| Crystal | Symmetry | Case | Method | Remark | Ω_rel [Å3] | Slope of the defect formation energy versus biaxial strain in the (001) plane (tensile positive) [meV/%] | Slope of defect formation energy vs. axial tensile strain, uniaxial stress in the [100] direction [meV/%] |
|---|---|---|---|---|---|---|---|
| fluorite-type CoSi2 | Fm-3m | Ir at the Co position (IrCo) | r2SCAN | not checked against measurements | 8.1 | -79 | -25 |